Calculated properties

Crystal, Space group, Case, Functional, Remark, Result
Al3 U1, "Pm3̄m, cubic", +0.75% uniaxial strain along [001], DFT (PBEsol), not the ground state; without LO-TO splitting, highest Γ-point phonon frequency 287 cm-1
Al1 B2 Lu1 O6, "R3̄, rhombohedral", +1.6% biaxial strain in the (0001) plane, MACE-MPA-0 (machine-learned potential), -, cell volume per atom 9.7 Å³ per atom
Cl1 F6 K1, "R3̄m, rhombohedral", +0.8% biaxial strain in the (11-20) plane, BLYP+D3, -, cell volume per atom 14.9 Å³ per atom
Ba3 O7 Sc2, "I4/mmm, tetragonal", -, SCAN+rVV10, -, enthalpy of formation -3.15 eV per atom